Computed values

optB88-vdW//rev-vdW-DF2 predicts that Al(C2H5)2(CH3O) adsorbed on Al-terminated D023-ZrAl3(110) (remark: the same calculation in rev-vdW-DF2 missed its lab check on binding energies; some starts fell apart, so it may be short-lived) has an adsorption Gibbs free energy ΔG_ads(T, p) at T = 200 °C and p = 10 Pa, harmonic approximation of -0.62 eV, an adsorption Gibbs free energy ΔG_ads(T, p) at T = 300 °C and p = 10 Pa, harmonic approximation of -0.32 eV and an adsorption Gibbs free energy ΔG_ads(T, p) at T = 400 °C and p = 10 Pa, harmonic approximation of -0.02 eV.